* BiCu (space group P63/mmc), (11-20) surface, 8.8 Å film: PBE average DOS within approximately ±0.2 eV of the Fermi level 0.334 states/eV per atom
* WMoSi4 (space group Cmmm), (100) surface, 9.1 Å film: r²SCAN average DOS within approximately ±0.2 eV of the Fermi level 0.402 states/eV per atom
* Cu3Zn (space group R-3m, rhombohedral), (11-20) surface plane, 7.6 Å film: LDA average DOS within approximately ±0.2 eV of the Fermi level 0.288 states/eV per atom
* LiAu3, (111) film, about 9 Å thick, with Pd for the outermost Au: PBEsol average DOS within approximately ±0.2 eV of the Fermi level 0.372 states/eV per atom